| Compound | Theory | Remark | Result |
|---|---|---|---|
| Al/Sc-terminated Al$_3$Sc(111) with adsorbed AlH$_2$ | rev-vdW-DF2 | some starts fell apart, so it may be short-lived | shortest Al_ads–Al_surf distance 2.70 angstrom; shortest Al–Sc bond length between adsorbate and surface 2.71 angstrom; shortest H–Sc bond length between adsorbate and surface 2.03 angstrom; longest aluminum-hydrogen bond length in the adsorbate 1.68 angstrom |
| Al-terminated Al$_3$Ti(110) slab carrying adsorbed Al(N(CH$_3$)$_2$)(CH$_3$)$_2$ | rev-vdW-DF2 | some starts fell apart, so it may be short-lived | shortest Al_ads–Al_surf distance 2.61 angstrom; shortest Al–Ti bond length between adsorbate and surface 2.96 angstrom; shortest C–Al bond length between adsorbate and surface 2.23 angstrom; shortest N–Al bond length between adsorbate and surface 2.00 angstrom; longest aluminum-carbon bond length in the adsorbate 2.20 angstrom; d(Al–N) in the adsorbate 2.00 angstrom |